DFT results

Task: estimate the r2SCAN + T-matrix and Boltzmann transport result for Rh on C's site in 4H-SiC (P63mc) (4H polytype, quasi-cubic (k) C site, charge -1, Rh relaxed off the site, no free-carrier scattering, 1e20 defects/cm³, averaged over directions) (remark: this method missed its lab check on dopants that give free carriers; the defect's scattering is probably a little low).
Answer: phononic thermal conductivity k<sub>ph</sub> at 200 K 220 W/m-K, phononic thermal conductivity k<sub>ph</sub> at 400 K 109 W/m-K and phononic thermal conductivity k<sub>ph</sub> at 600 K 77.9 W/m-K